DFT results

[GAM] Hg3TeSe2 in Cmc21, orthorhombic, -3% uniaxial strain along [001], other dimensions held: computed band gap = 0.00 eV
[DFT-HSE06] Sb2AsTe in C2/m, monoclinic, +4.5% shear strain between [010] and [100]: computed band gap = 0.00 eV
[DFT-r2SCAN] SnCd2S2Se in I4mm, tetragonal, +1.5% biaxial strain in the (110) plane: computed band gap = 0.00 eV
[WC] Ag2Cu2O3 in I41/amd, tetragonal, at 9 GPa: computed band gap = 0.00 eV [experiment: Ag2Cu2O3 (I41/amd): optical gap = 2.2 eV (direct, RF sputtered film)]
[PBEsol+SOC] RuCuZn2 in P4/mmm: computed band gap = 0.00 eV
[r2SCAN-L] Co2Pt in P-3m1, -1% biaxial strain in the (0001) plane: computed band gap = 0.00 eV
[DFT-HSE06] Cd6S2SeTe3 in Cm, monoclinic, +2% biaxial strain in the (001) plane: computed band gap = 1.26 eV
[DD-RSH-CAM] Na3BrI2 in Cm, monoclinic, P1 order: computed band gap = 6.45 eV
[DFT-HSE06] orthorhombic CaZrO3 in Pnma: computed band gap = 5.59 eV
[DFT-HSE06] V6MnCo in Cmmm, orthorhombic, +1.5% biaxial strain in the (010) plane, other dimensions held: computed band gap = 0.00 eV
[DFT-HSE06] In3Ga3P2As4 in P3m1: computed band gap = 0.86 eV
[TPSSh] Mg2Cd3SeSTe3 in C2221, orthorhombic: computed band gap = 1.95 eV
[DFT-HSE06] In2Ga3P5 in Imm2, orthorhombic: computed band gap = 1.92 eV [experiment: Ga0.6In0.4P (alloy, F-43m): band gap = 1.85 eV (approximate, 30-35 nm film made by In ion implantation into GaP(111) and annealing)]
[DFT (LDA)] Mg2Zn3Te2O3 in P1: computed band gap = 0.42 eV
[HSE12] Co3CuAl4 in P3m1, trigonal: computed band gap = 0.00 eV
[DFT-HSE06] YLuAu2In4 in Amm2, orthorhombic, on the lattice of YLuNi2In4: computed band gap = 0.00 eV
[DFT (LDA)] C4Te6 in P21/c, monoclinic, at 4 GPa: computed band gap = 0.00 eV
[r2SCAN+rVV10] carbon ditelluride in Pa-3, cubic, at 2 GPa: computed band gap = 0.94 eV
[vdW-DF2] Mg2NiGaO6 in R3, rhombohedral, +1% biaxial strain in the (0001) plane, other dimensions held: computed band gap = 0.00 eV
[DFT-HSE06] Ga2BPAs2 in Imm2: computed band gap = 1.07 eV
[DFT-PBEsol] LiMnPO in Pmma, orthorhombic: computed band gap = 0.00 eV
[GW (G0W0 from r2SCAN)] Sn4TeS7 in P3m1, trigonal, -1.5% biaxial strain in the (0001) plane: computed band gap = 1.58 eV
[DFT-PBEsol] TiFe2Sn in P4/mmm, tetragonal: computed band gap = 0.00 eV
[DFT-PBEsol] In2Ga3NSb4 in R3m, rhombohedral: computed band gap = 0.00 eV